diamond cubic Si (Fd-3m), Zn on Si's site next to interstitial Co, charge 0, spin 1/2, about Cs symmetry, nucleus: Si with 4 Si at 2.34 to 2.36 Å, 4.8 Å from the atom with the most spin / HSE (remark: the ground state is unsure; may be spin-contaminated) / Voronoi spin population of the atom: -0.038 electrons / local s-channel spin population (PAW-sphere projection): -0.002 electrons / local p-channel spin population (PAW-sphere projection): -0.017 electrons / atomic d spin population ρ$_d$ (PAW sphere): -0.001 electrons
HfZrO$_4$ (#7), defect pair of an Al dopant on a Zr site and a N dopant on an O site, polar orthorhombic phase, Hf and Zr in alternate (001) planes, charge +3, spin 1/2, on the O site with 1 Hf and 2 Zr at a mean 2.11 Å, about C1 symmetry, nucleus: Hf with 7 O at 2.10 to 2.25 Å, 3.17 Å from the atom with the most spin / DD-PBE0 on HSE06 geometries / Voronoi spin population of the atom: 0.005 electrons
monoclinic HfO$_2$, defect pair of a Ca dopant on a Hf site and a Ta dopant on a Hf site, charge 0, spin 1/2, about C1 symmetry, nucleus: Ta with 7 O at 1.87 to 2.24 Å, part of the defect, 3.85 Å from the atom with the most spin / DD-PBE0 on HSE06 geometries (remark: this charge is never the stable one) / Voronoi spin population of the atom: 0.000 electrons
4H-SiC (P63mc), interstitial Rh, 4H polytype, charge +2, spin 1/2, about Cs symmetry, nucleus: Rh with 6 C at 2.16 to 2.32 Å and 5 Si at 2.16 to 2.63 Å, part of the defect and with the most spin / PBEsol on HSE06 geometries / Voronoi spin population of the atom: 0.437 electrons